At the r2SCAN+rVV10 level, BaC2O4·2H2O [P21/c] shows an atomic volume of 10.5 A^3/atom.